Task: estimate the transition-state theory on RPBE//r²SCAN+rVV10 result for the etch step (*O)2SiF2 + ClF3(g) → (*O)SiF3 + *OClF2 (ClF3 breaking the Si-O back bond) on α-quartz SiO2(0001) with 9.7 F per nm² (1.44 nm² cell) (remark: r2SCAN+rVV10 missed its lab check on barriers; a lower path may exist).
Answer: log10 of the rate of crossing the barrier in s⁻¹ (from the gas at 1 Torr, per free site, 25 °C) -40.9, log10 of the rate of crossing the barrier in s⁻¹ (from the gas at 1 Torr, per free site, 250 °C) -23.4 and log10 of the rate of crossing the barrier in s⁻¹ (from the gas at 1 Torr, per free site, 600 °C) -14.0

Q: What does transition-state theory on RPBE//r²SCAN+rVV10 give for the reaction Si3H8(g) → SiH(SiH3)2* + H* (dissociative adsorption) at the two atoms of one dimer (bare Ge and bare Ge) on clean Si(001)-2x1 (2.36 nm² cell) (remark: r2SCAN+rVV10 missed its lab check on barriers)?
A: The log10 of the rate of crossing the barrier in s⁻¹ (from the gas at 1 Torr, per free site, 400 °C) is -5.4, the log10 of the rate of crossing the barrier in s⁻¹ (from the gas at 1 Torr, per free site, 600 °C) is -4.2, the log10 of the rate of crossing the barrier in s⁻¹ (from the gas at 1 Torr, per free site, 800 °C) is -3.3 and the log10 of the rate of crossing the barrier in s⁻¹ (from the gas at 1 Torr, per free site, 1000 °C) is -2.7.

Task: estimate the transition-state theory on HSE06-D3(BJ)//r²SCAN+rVV10 result for the reaction GeH4(g) → GeH3* + H* (dissociative adsorption) at the two atoms of one dimer (bare Si and bare Si) on clean Si(001)-2×1 (4-dimer supercell) (1.18 nm² cell) (remark: r2SCAN+rVV10 missed its lab check on barriers).
Answer: log10 of the rate of crossing the barrier in s⁻¹ (from the gas at 1 Torr, per free site, 400 °C) 3.9, log10 of the rate of crossing the barrier in s⁻¹ (from the gas at 1 Torr, per free site, 600 °C) 3.7, log10 of the rate of crossing the barrier in s⁻¹ (from the gas at 1 Torr, per free site, 800 °C) 3.6, log10 of the rate of crossing the barrier in s⁻¹ (from the gas at 1 Torr, per free site, 1000 °C) 3.6, log10 of the rate constant of crossing the barrier in s⁻¹ (from the adsorbed state, 400 °C) 9.5 and log10 of the rate constant of crossing the barrier in s⁻¹ (from the adsorbed state, 600 °C) 10.1